First-principles data

Formula & Space group & System & Theory & Remark & Ionization potential [eV] & observed \\
\hline
Al$_2$NP & P3m1 & (11-20) surface plane, 3.5 Å slab & HSE06+D3(BJ) & - & 6.4 & - \\
Bi$_3$SbSeTe$_5$ & Cm & atomically thin sheet, 3-layer slab & DFT-HSE06 & doubtful & 4.9 & - \\
zirconium germanate & I-4m2 & (100) surface plane, 5.8 Å slab & DFT-PBE & - & 6.4 & - \\
lithium oxide & Fm-3m & (311) surface plane, 12.6 Å slab & HSE06@PBE & - & 5.5 & - \\
chalcopyrite copper indium telluride & - & (110) surface plane, 8.9 Å slab & DFT-r2SCAN & - & 4.9 & - \\
Ga$_2$AlSbAs$_2$ & P3m1 & (11-20) surface plane, 4.1 Å slab & DFT-PBEsol & - & 5.2 & - \\
Ga$_4$AlAs$_4$Sb & Cm & (010) surface plane, 8.2 Å slab & DFT-PBEsol & - & 4.9 & - \\
silver aluminum telluride & R-3m & (11-20) surface plane, 8.2 Å slab & DFT-r2SCAN & - & 5.8 & - \\
barium chloride & - & (001)-cut slab, t ≈ 9 Å, outermost Cl atoms replaced with Br & DFT-PBEsol & - & 6.8 & - \\
Cd$_2$SeTe & P3m1 & (11-20) surface plane, 8.9 Å slab & DFT-r2SCAN & - & 5.8 & - \\
rock-salt sodium chloride & Fm-3m & (110) surface plane, 7.9 Å slab & DFT-PBE & - & 6.3 & NaCl (Fm-3m): ionisation energy = 8.54 eV (photoelectric threshold) \\
CsCNS & - & (100)-cut slab, ca. 8 Å thick & SCAN & - & 5.7 & - \\
BiOBr & - & sheet & DFT-r2SCAN & - & 7.6 & - \\
Ga$_2$InAsSb$_2$ & P3m1 & (11-20) surface plane, 8.6 Å slab & DFT-PBEsol & - & 4.7 & - \\
Al$_3$PAs$_2$ & P3m1 & (11-20) surface plane, 9.9 Å slab & HSE03 & - & 5.8 & - \\
ZnGa$_2$P$_2$I$_2$ & - & atomically thin sheet & DFT-PBE & doubtful & 5.5 & - \\